Simulation summary

According to r²SCAN+rVV10, against HSE06's band edges, Nb on Te's site in Ga7Te10 [R32] has a donor transition level below the conduction band minimum of 0.84 eV, an acceptor level above the VBM of 0.74 eV and an ionization energy of the deepest defect level, measured from the nearer band edge of 0.74 eV.
According to r²SCAN, against HSE06's band edges, N at the O position in BaSr2O3 [P-3m1, no. 164] has a donor transition level below the conduction band minimum of 2.85 eV, an acceptor level above the VBM of 2.49 eV and an ionization energy of the deepest defect level, measured from the nearer band edge of 1.66 eV.